VN (vanadium nitride) (P-6m2, no. 187), titanium diffusing by the vacancy mechanism, on V's site, paired with a vacancy of V by PBEsol on r2SCAN geometries (remark: not checked against measurements; activation energies built on it missed their lab check) -> barrier to migration parallel to the (001) plane 2.70 eV, upper bound on the 3D migration barrier 2.87 eV, peak energy of the highest impurity–vacancy exchange step, measured from the most strongly bound impurity–vacancy pair 2.16 eV
CoSi2 (Fm-3m), Rh migration by the vacancy mechanism, on Co's site, paired with a vacancy of Co by r²SCAN (remark: not checked against measurements; an upper bound; activation energies built on it missed their lab check) -> E_m (3D) 2.44 eV, peak energy of the highest impurity–vacancy exchange step, measured from the most strongly bound impurity–vacancy pair 1.67 eV
RhAl intermetallic (Pm-3m, no. 221), bismuth diffusing by the vacancy mechanism, on Al's site, paired with a vacancy of Al by RPBE on r2SCAN geometries (remark: not checked against measurements; an upper bound; activation energies built on it missed their lab check) -> E_m (3D) 2.02 eV, peak energy of the highest impurity–vacancy exchange step, measured from the most strongly bound impurity–vacancy pair 1.48 eV
NbN (niobium nitride) (P-6m2, no. 187), interstitial gallium (Gaᵢ) diffusion by optB86b-vdW on r2SCAN geometries (remark: not checked against measurements) -> barrier to migration parallel to the (001) plane 2.16 eV, upper bound on the 3D migration barrier 3.13 eV, highest saddle-point energy along the Ga diffusion path relative to bulk Ga 11.71 eV
diffusion of the pair of substitutional Zr and a vacancy on Al sites in bulk CsCl-type IrAl by GGA-PBEsol (remark: not checked against measurements) -> activation barrier for migration 3.28 eV
MoC (P-6m2), V migration by the interstitial mechanism by optB86b-vdW on r2SCAN geometries (remark: not checked against measurements) -> barrier to migration parallel to the (001) plane 1.66 eV, upper bound on the 3D migration barrier 3.00 eV, highest saddle-point energy along the V diffusion path relative to bulk V 7.98 eV
Ta (P4₂/mnm, no. 136), interstitial silver (Agᵢ) diffusion by optB86b-vdW on r2SCAN geometries (remark: not checked against measurements; a lower path may be missing; activation energies built on it missed their lab check) -> activation energy for migration in the [001] direction 0.94 eV, E_m (3D) 1.14 eV
NbSi2 (P6222), In migration by the vacancy mechanism, on Si's site, paired with a vacancy of Si by RPBE on r2SCAN geometries (remark: not checked against measurements; activation energies built on it missed their lab check) -> activation energy for migration in the [001] direction 0.91 eV, upper bound on the 3D migration barrier 1.00 eV, peak energy of the highest impurity–vacancy exchange step, measured from the most strongly bound impurity–vacancy pair 0.48 eV